Simulation summary

PdTe4 in P-1, neutral H interstitial, 30-atom cell / rVV10 / density of states within about 0.4 eV of the Fermi level: 0.524 states/eV per atom
RuCuZn2 in P4/mmm, neutral zinc vacancy (VZn), 32-atom cell / vdW-DF-cx / density of states within about 0.4 eV of the Fermi level: 0.469 states/eV per atom
Mo5Ag in C2/m / LDA (remark: doubtful: it includes the strain energy of another functional's geometry) / formation energy: 0.3 eV per atom
magnesium aluminate in Cmcm, substitutional sulfur impurity at the oxygen site (SO) (next to 2 Al and 2 Mg), 1 in 40 / BEEF-vdW / substitution energy: 5.7 eV
AlIn2Se3 in P1 / vdW-DF-C09 / calculated band gap: 1.0 eV
U2Ni2In (100) surface in P4/mbm, 3.7 Å film / GGA-PBEsol / work function: 3.6 eV
Sc2GeSe4 in R3m, substitutional arsenic impurity at the selenium site (AsSe) (site 1 of 4), 1 in 16 / r²SCAN (remark: doubtful: it includes the strain energy of another functional's geometry) / substitution energy: 1.3 eV
Cs2CoSiO4 in Cmc21, substitutional aluminum impurity at the silicon site (AlSi), 1 in 4 / MGGAC / net spin moment of the cell: 13 μB / largest spin moment on one atom: 2.837 μB